First-principles data

## TiSi2 (titanium disilicide) (#70), Pd on the Ti site
r2SCAN results
remark: not checked against measurements
solution energy of Pd relative to bulk Pd and bulk Ti: 1.70 eV

## aqueous [AlF3(H2O)3], octahedral, singlet
ωB97M-V/SMD//B3LYP-D4 with no outer waters results
intrinsic atomic orbital (IAO) charge of the Al atom: 1.55 e
mean IAO charge of the coordinated fluorine atoms: -0.70 e
average H2O ligand charge (IAO): 0.19 e
partial charge on the most positive H atom from intrinsic atomic orbital analysis: 0.443 e

## α-quartz silicon(IV) oxide, interstitial B atom, charge -1, atom: O with 1 B at 1.31 Å and 1 Si at 1.78 Å, part of the defect
r2SCAN results
QTAIM atomic charge of O in the ground state: -1.54 e
shift in the QTAIM atomic charge of O from its value in the defect-free crystal: 0.08 e

## gas-phase EI fragmentation RuHF3 + e⁻ → [RuF3]⁺ + H + 2e⁻
r²SCAN-D4//ωB97X-D3(BJ) results
remark: not checked against measurements; a ground state's spin is unsure
thermodynamic threshold energy at 0 K: 12.63 eV